DFT results

HSE06 hybrid DFT run on Si→As substitution at the TiN(001)/Si(001) junction interface, areal density 1.35 × 10¹⁴ cm⁻² (remark: the reference site may not be converged; an idealized interface; the same calculation in r2SCAN failed its lab check) finished: interfacial segregation energy (Si bulk reference) = -1.50 eV
r²SCAN with HSE06 band edges run on Ta5Si3/ZnO (0001) contact (remark: this method failed its lab check) finished: electron Schottky barrier = -0.38 eV, hole Schottky barrier = 2.88 eV